Simulation summary

* Cu2Ge [P-62m]: r²SCAN wavelength of the reflectance dip 420 nm, R at the reflectance dip 59 %
* La3BC2F2 [Pnma]: r²SCAN 5d-projected local density of states at the Fermi level per eV per lanthanum atom 0.29, 4f-projected local density of states at the Fermi level per eV per lanthanum atom 0.045, 2p-projected local density of states at the Fermi level per eV per boron atom 0.17, 2p-projected local density of states at the Fermi level per eV per carbon atom 0.092, 2p-projected local density of states at the Fermi level per eV per fluorine atom 0.011
* Sm2Co5Ga2 [R-3m]: r²SCAN total magnetic moment without the 4f contribution 2.48 μB per formula unit, magnetisation excluding the 4f contribution 0.21 T, P(EF) in % without 4f magnetic moments -32
* CaPd6Cu6 [Immm]: r²SCAN bare Drude plasma energy 4.30 eV, smallest principal Drude plasma energy ħω_p 4.19 eV, lowest bulk plasmon energy 7.54 eV, localised surface plasmon Q factor (−ε1/ε2) for 633 nm light 0.31, total solar absorptance of an opaque surface 38 %, visible light transmittance of a 10 nm film 28 %
* Mo3Rh4 [Immm]: r²SCAN g(EF) 0.77 per eV per atom
* monoclinic Sr3Pd2Bi4 [No. 12]: r2SCAN+rVV10 Pd 4d electron count per atom (filled states) 9.5, centroid of the occupied Pd 4d PDOS (EF = 0) -2.87 eV, Bi 6s electron count per atom (filled states) 1.8, centroid of the occupied Bi 6s PDOS (EF = 0) -11.06 eV, Bi 6p electron count per atom (filled states) 3.9, centroid of the occupied Bi 6p PDOS (EF = 0) -2.56 eV
* orthorhombic Eu2Si [No. 62]: r²SCAN Eu 5d electron count per atom (filled states) 1.5, centroid of the occupied Eu 5d PDOS (EF = 0) -2.06 eV, Eu 4f electron count per atom (filled states) 6.8, centroid of the occupied Eu 4f PDOS (EF = 0) -0.43 eV, Si 3p electron count per atom (filled states) 3.0, centroid of the occupied Si 3p PDOS (EF = 0) -1.53 eV
* orthorhombic CuPd2PtO6 [No. 65]: r2SCAN+U principal EFG component Vzz at the Cu site -18.0 ×10²¹ V/m², electric field gradient asymmetry η at the copper nucleus 0.12, abs(CQ) for Cu 95.8 MHz, highest Cu NQR frequency 48.0 MHz
* rhombohedral Ag6TeF12 [No. 148]: r²SCAN V/N 15.5 Å^3/atom
* tetragonal Sc2Ru5ZnB2 [No. 127]: r²SCAN bare Drude plasma energy 3.99 eV, smallest principal Drude plasma energy ħω_p 2.42 eV, lowest bulk plasmon energy 9.21 eV, localised surface plasmon Q factor (−ε1/ε2) for 633 nm light 0.22, total solar absorptance of an opaque surface 40 %, visible light transmittance of a 10 nm film 34 %
* Y2RuIr3Ga4 [P-4m2]: r²SCAN g(EF) 0.44 per eV per atom
* tetragonal Fr2InBr5 [No. 107]: r2SCAN+SOC spin splitting ΔEVB 18 meV, valence-band spin-splitting constant 0.09 eV Å, spin splitting of the conduction band 0.00 meV
* monoclinic Sr2GdBiO6 [No. 14]: r²SCAN E_hull 0.0 meV per atom, E_coh 5.32 eV per atom, ρ 7.00 g/cm³, formation energy with SOC -2.580 eV per atom
* orthorhombic PdCuAuGa [No. 47]: r²SCAN calculated band gap including spin-orbit coupling 0.00 eV
* PdSCl2 [P-1]: r2SCAN+rVV10 average Bader volume of Pd 17.3 Å3, average Bader volume of S 18.7 Å3, average Bader volume of Cl 26.5 Å3
* orthorhombic Ba2Zn5In [No. 63]: r²SCAN principal EFG component Vzz at the In site 10.5 ×10²¹ V/m², electric field gradient asymmetry η at the indium nucleus 0.06, abs(CQ) for In 197 MHz, highest In NQR frequency 32.8 MHz
* cubic Zr3Co6Ge2 [No. 229]: r²SCAN 4d-projected local density of states at the Fermi level per eV per zirconium atom 0.85, 3d-projected local density of states at the Fermi level per eV per cobalt atom 0.74, 4s-projected local density of states at the Fermi level per eV per germanium atom 0.007, 4p-projected local density of states at the Fermi level per eV per germanium atom 0.22
* orthorhombic NH4CsF2 [No. 62]: r²SCAN pressure coefficient of the band gap dE_g/dP 146 meV/GPa, calculated change in band gap per unit volumetric strain -2.57 eV, calculated direct-gap volume deformation potential aV -2.41 eV, bulk modulus B 17.6 GPa
* MnSnSe4 [C2/m]: r2SCAN+rVV10 minimum manganese–selenium bond distance d_min 2.52 Å, minimum tin–selenium bond distance d_min 2.68 Å
* La5Sn2NTe [P4/mmm]: r2SCAN+rVV10 second-order elastic constant C11 109 GPa, second-order elastic constant C12 30.8 GPa, second-order elastic constant C13 44.6 GPa, second-order elastic constant C33 97.2 GPa, second-order elastic constant C44 17.2 GPa, second-order elastic constant C66 40.7 GPa
* SrMn(SeO3)2 [P21/c]: r2SCAN+U minimum selenium–oxygen bond distance d_min 1.70 Å, minimum manganese–oxygen bond distance d_min 2.10 Å, minimum strontium–oxygen bond distance d_min 2.47 Å
* Sr3O2(PO4) [Cmc21]: r²SCAN average Sr Bader charge 1.63 e, average P Bader charge 3.84 e, average O Bader charge -1.46 e
* HfTiV2Ge2 [I4mm]: r²SCAN Hf 5d electron count per atom (filled states) 3.2, centroid of the occupied Hf 5d PDOS (EF = 0) -2.26 eV, Ti 3d electron count per atom (filled states) 2.9, centroid of the occupied Ti 3d PDOS (EF = 0) -1.49 eV, V 3d electron count per atom (filled states) 4.0, centroid of the occupied V 3d PDOS (EF = 0) -1.61 eV
* tetragonal Sr2Zn4In3Ga [No. 115]: r²SCAN principal EFG component Vzz at the Sr site 2.20 ×10²¹ V/m², electric field gradient asymmetry η at the strontium nucleus 0.12, abs(CQ) for Sr 16.2 MHz, highest Sr NQR frequency 2.70 MHz, principal EFG component Vzz at the Ga site -4.51 ×10²¹ V/m², electric field gradient asymmetry η at the gallium nucleus 0.00